Computed values

When GeBiTe3 (space group R-3) (+3% uniaxial strain along [1-100]) is calculated with rVV10, the frequency of the lowest Γ-point optical mode (negative values denote imaginary frequencies) is 28.45 1/cm.
We ran PET-OMat-S (machine-learned potential) on tetragonal Zr3In2Ga (space group #123) and found that its frequency of the lowest Γ-point optical mode (negative values denote imaginary frequencies) is 70.12 1/cm.
We ran DFT-HSE06 on orthorhombic Y2ZnSi2 (space group #71) and found that its frequency of the lowest Γ-point optical mode (negative values denote imaginary frequencies) is 88.95 1/cm.
We ran PET-OMat-S (machine-learned potential) on cubic TiRuFeGe (space group #216) and found that its frequency of the lowest Γ-point optical mode (negative values denote imaginary frequencies) is 215.2 1/cm.
When trigonal NaSrRhF6 (space group #149) is calculated with DFT-r2SCAN, the frequency of the lowest Γ-point optical mode (negative values denote imaginary frequencies) is 48.26 1/cm, the direction-averaged optical dielectric constant is 2.274, the directionally averaged long-wavelength refractive index is 1.508 and the birefringence Δn (ne − no) is -0.002.
When monoclinic Ti4CuAgAl6 (space group #12) is calculated with MACE-MPA-0 (machine-learned potential), the frequency of the lowest Γ-point optical mode (negative values denote imaginary frequencies) is 95.12 1/cm.
We ran DFT-PBEsol on rhombohedral TiTaC2 (space group #160) and found that its frequency of the lowest Γ-point optical mode (negative values denote imaginary frequencies) is 189.2 1/cm.
We ran SevenNet-l3i5 (machine-learned potential) on rhombohedral Ga2Al5P4Sb3 (space group #160) and found that its frequency of the lowest Γ-point optical mode (negative values denote imaginary frequencies) is 34.31 1/cm.
We ran DFT-HSE06 on BaPt4Cd (space group F-43m) and found that its frequency of the lowest Γ-point optical mode (negative values denote imaginary frequencies) is 64.59 1/cm.
When tetragonal IrPtGe4 (space group #123) is calculated with DFT-HSE06, the frequency of the lowest Γ-point optical mode (negative values denote imaginary frequencies) is 97.07 1/cm.
We ran DFT-r2SCAN on Ga4NAs2P (space group I-42m) and found that its frequency of the lowest Γ-point optical mode (negative values denote imaginary frequencies) is 102.5 1/cm, its lattice thermal conductivity (κxx + κyy + κzz)/3 at 300 K is 31.50 W/(m·K), its κ_lat ⊥ c at 300 K is 32.45 W/(m·K), its c-axis lattice thermal conductivity at 300 K is 29.60 W/(m·K) and its average lattice thermal conductivity of the isotopically pure crystal at 300 K is 32.22 W/(m·K).
When tetragonal CrLi8 (space group #139) is calculated with DFT-PBEsol, the frequency of the lowest Γ-point optical mode (negative values denote imaginary frequencies) is 135.0 1/cm.